According to r2SCAN, Nb1 P1 Zr1 (Pnma, orthorhombic) (DFT-r2SCAN optimised structure, b0 < a0 < c0) has a ρλ along the a axis at constant λ of 17.7 ×10⁻¹⁶ Ω m², a ρ₀λ product along b (constant mean free path approximation) of 22.7 ×10⁻¹⁶ Ω m², a resistivity–mean free path product for transport along c, constant-λ approximation of 18.5 ×10⁻¹⁶ Ω m² and a resistivity times electron mean free path (same λ for all states, from the directional mean of the conductivity) of 19.4 ×10⁻¹⁶ Ω m².
At the PBEsol level, Ge4 Y5 (Cmce, orthorhombic) (r2SCAN-optimized geometry with lattice parameters b < c < a) shows a ρλ along the a axis at constant λ of 131 ×10⁻¹⁶ Ω m², a ρ₀λ product along b (constant mean free path approximation) of 25.4 ×10⁻¹⁶ Ω m², a resistivity–mean free path product for transport along c, constant-λ approximation of 23.5 ×10⁻¹⁶ Ω m² and a resistivity times electron mean free path (same λ for all states, from the directional mean of the conductivity) of 33.5 ×10⁻¹⁶ Ω m².
According to LAK, B2 ScCu (r2SCAN-optimized geometry) has a ρ₀λ product (constant mean free path approximation) of 8.87 ×10⁻¹⁶ Ω m².
At the LAK level, Ag2 Si2 Sr1 (I4/mmm, tetragonal) (remark: not checked against measurements) shows a ρλ along the a axis at constant λ of 17.5 ×10⁻¹⁶ Ω m², a resistivity–mean free path product for transport along c, constant-λ approximation of 12.6 ×10⁻¹⁶ Ω m² and a (ρ₀λ)_avg, average over transport directions, constant mean free path of 15.5 ×10⁻¹⁶ Ω m².